Compound & Case & Theory & Remark & log10(θ) at adsorption-desorption equilibrium for the intact molecule, 250 °C, reactions ignored \\
\hline
amorphous HfO$_{2}$ with 6.7 OH per nm², carrying the product of O-H* + MoO$_{2}$Br$_{2}$ → O-MoO$_{2}$Br* + HBr & H2 adsorbed, lateral cell area 1.19 nm², under 10 Pa of gas & transition-state theory on HSE06-D3(BJ)//r2SCAN+rVV10 & not checked against measurements; one patch of a glass that a learned potential made & -7.3 \\